## ordered AlP0.5Sb0.5 (R3m), -2% (0001) biaxial strain
GGA-PBE results
strain energy: 9.062 meV per atom
mean in-plane stress σ_∥ (positive = tensile): -2.878 GPa

## wurtzite MgTe (P63mc), -2.4% (0001) biaxial strain
r2SCAN+D3(BJ) results
strain energy: 8.437 meV per atom
mean in-plane stress σ_∥ (positive = tensile): -1.708 GPa

## BaCdSb2 (I4/mmm), -4.5% (001) biaxial strain
r²SCAN results
strain energy: 41.48 meV per atom
mean in-plane stress σ_∥ (positive = tensile): -4.808 GPa

## ordered In0.5Ga0.5As (P3m1), +0.8% (0001) biaxial strain
GGA-PBEsol results
strain energy: 1.299 meV per atom
mean in-plane stress σ_∥ (positive = tensile): 1.010 GPa

## fcc LaH3, +1% [110] uniaxial strain, lateral dimensions fixed
MACE-MPA-0 (machine-learned potential) results
strain energy: 0.589 meV per atom
tension-positive uniaxial stress: 1.734 GPa

## ordered Ga0.5Al0.5Te, 2D slab, biaxially strained in plane by +1.6%
MACE-MPA-0 (machine-learned potential) results
strain energy: 4.048 meV per atom
mean in-plane stress (σ_xx + σ_yy)/2 (negative in compression): 1.059 N/m

## Ni3Cu3Sn2 (Pmm2), +3% [010]/[001] shear strain
PET-OMAD-S (machine-learned potential) results
strain energy: 1.422 meV per atom
τ_shear: 1.305 GPa

## HfTi3Si2Ge2 (Pm), uniaxial [100] strain of +2%
PET-OMAD-S (machine-learned potential) results
strain energy: 4.521 meV per atom
tension-positive uniaxial stress: 4.516 GPa

## NaAg3I4 (P-43m), +1.5% biaxial strain in the (001) plane, other dimensions held
PET-MAD-S 1.6 (machine-learned potential) results
strain energy: 2.357 meV per atom
mean in-plane stress σ_∥ (positive = tensile): 0.649 GPa

## Sc5AlN6 (C2/m), +1% (001) biaxial strain
SevenNet-l3i5 (machine-learned potential) results
strain energy: 3.045 meV per atom
mean in-plane stress σ_∥ (positive = tensile): 4.347 GPa

## WMoGe2Si2 (Amm2), -0.5% (001) biaxial strain
PET-MAD-S 1.6 (machine-learned potential) results
strain energy: 0.920 meV per atom
mean in-plane stress σ_∥ (positive = tensile): -2.094 GPa

## InGaAsSb (R3m), (0001) plane strained biaxially by +1.5%, remaining dimensions unchanged
GGA-PBE results
strain energy: 4.475 meV per atom
mean in-plane stress σ_∥ (positive = tensile): 1.615 GPa